V12O19 (vanadium oxide) (space group #2) by r2SCAN => heat of formation -2.59 eV/atom
Zr2NbSi2 (zirconium niobium silicide) (space group #127) by r2SCAN => heat of formation -0.91 eV/atom